Computed values

formula  symmetry  theory  result
Ba2Pt4GeAs3  P-4m2  r²SCAN  nearest-neighbour Pt–As distance 2.55 Å; nearest-neighbour Pt–Ge distance 2.55 Å; nearest-neighbour Ba–Ge distance 3.39 Å
Ba2LaRuO6  R-3, #148  r²SCAN  nearest-neighbour Ru–O distance 1.96 Å; nearest-neighbour La–O distance 2.36 Å; nearest-neighbour Ba–O distance 2.78 Å
V$_4$OF$_{11}$  P1  r2SCAN+U  nearest-neighbour V–O distance 1.64 Å; nearest-neighbour V–F distance 1.90 Å
Rh7Zn5B3  Pmma  r²SCAN  nearest-neighbour Rh–B distance 2.10 Å; nearest-neighbour Zn–B distance 2.48 Å; nearest-neighbour Rh–Zn distance 2.59 Å; shortest Zn–Zn distance 2.64 Å